- isolated I⁰–Ta⁰ atom pair, lowest electronic state found, relative to the separate atoms: scalar-relativistic PBE0 (remark: not checked against measurements) V(r = 0.9 Å) 471.2 eV, V(r = 1 Å) 302.8 eV
- gaseous GeHMe, name: hydrido(methyl)germanium: ωB97M-V without VV10//ωB97X-D3(BJ) (remark: not checked against measurements) static isotropic electronic polarizability α_iso 7.50 Å³
- surface reaction Mo(NH3)F3(ads) → Mo(NH2)F3(ads) + H(ads) on the Mo/N-terminated (001) plane of β-Mo2N: harmonic transition-state theory on RPBE//rev-vdW-DF2 decadic logarithm of the forward rate coefficient in s⁻¹ at 200 °C 3.8, decadic logarithm of the forward rate coefficient in s⁻¹ at 300 °C 5.1, decadic logarithm of the forward rate coefficient in s⁻¹ at 400 °C 6.1, log10 of the reverse rate constant in s⁻¹ at 300 °C, per site at unit coverages -1.2
- CH3CH2CH2C adsorbed on the NiSi (010) facet terminated by nickel and silicon (b axis shortest, c axis longest): r2SCAN+rVV10//rev-vdW-DF2 (remark: the same calculation in rev-vdW-DF2 missed its lab check) formation energy referenced to gas-phase CH4 and H2 2.75 eV
- wurtzite AlN with B on 8.33% of the cation sites and Lu on 8.33% of the cation sites, stress-free, one quasi-random Al40B4Lu4N48 cell: HSE06 hybrid DFT (remark: the same calculation in r2SCAN+rVV10 missed its lab check) high-frequency dielectric constant perpendicular to the c axis 4.43, ε∞ (E ∥ c) 4.56
- the reaction NH3* + Cl* → NH2* + HCl* on Si-terminated CoSi2(111): harmonic transition-state theory on optB88-vdW//rev-vdW-DF2 (remark: the same calculation in rev-vdW-DF2 missed its lab check on barriers) log10 of the reverse rate constant in s⁻¹ at 300 °C, per site at unit coverages 10.0
- ZrO2:La,Ge (P21/c monoclinic), La on 6.25% and Ge on 3.12% of cation sites, compensating vacancies on 1.56% of O sites, stress-free, one quasi-random Zr29La2GeO63 cell: HSE06 hybrid DFT tr(ε^S)/3 (static, relative) 20.8, lowest principal low-frequency permittivity at constant strain, electronic plus ionic 17.6, intermediate principal clamped static permittivity ε^S 21.1, largest principal static dielectric constant at fixed strain 23.7
- Ti2AlC (P63/mmc), interstitial B, most stable site, B next to 3 Al, B taken from α-rhombohedral B: RPBE on rescaled r2SCAN geometries (remark: not checked against measurements) E_sol (no ZPE) 0.39 eV
- amorphous 2:1:2 indium-gallium-zinc oxide, hydroxyl's O at interstitial H (charge -1; with two electrons trapped on metals): LAK on r2SCAN geometries (remark: such values missed their lab check; a learned potential made the glass; most sites may ionize in a larger cell; some sites aren't minima in HSE06; most sites include a lasting rearrangement of the glass; most sites are probably less stable than at charge +1) ¹⁷O C_Q magnitude (mean of 16 sites) 5.55 MHz, min abs(C_Q) of ¹⁷O over 16 sites 3.89 MHz, maximum absolute nuclear quadrupole coupling constant C_Q of oxygen-17 among 16 sites 7.31 MHz, 1σ width of the distribution of oxygen-17 quadrupolar coupling (C_Q) magnitudes over 16 sites 1.12 MHz, mean absolute nuclear quadrupole coupling constant C_Q of oxygen-17 across the 3 sites bonded to 2 indium and 1 zinc neighbours 5.49 MHz, mean absolute nuclear quadrupole coupling constant C_Q of oxygen-17 across the 3 sites bonded to 1 indium and 1 zinc neighbours 5.72 MHz
- gas-phase reaction Ge(OiPr)2 → GeH(OiPr) + Me2CO: transition-state theory on ωB97M(2)//PBE0-D3(BJ) (remark: not checked against measurements; the saddle lies below the separated products) log10 of the HPL rate constant k∞ in s⁻¹ at 200 °C -2.2, log10 of the HPL rate constant k∞ in s⁻¹ at 300 °C 0.6, log10 of the HPL rate constant k∞ in s⁻¹ at 400 °C 2.5
- gaseous YHCl2, name: dichlorohydridoyttrium: ωB97M-V//ωB97X-D3(BJ) Y 5s weight in the excess-electron MO of the relaxed anion 38 %, Y 4d weight in the excess-electron MO of the relaxed anion 34 %, excess-electron MO fraction outside the free atoms' occupied AO shells (optimized anion) 24 %, √⟨r²⟩ of the excess-electron orbital at the anion's equilibrium structure 2.2 angstrom
- dissociative attachment (e + YH → Y + H⁻, gas phase): ωB97M-V//ωB97X-D3(BJ) (remark: not checked against measurements; an atom's spin-orbit lowering may be too small) thermodynamic threshold energy at 0 K 2.03 eV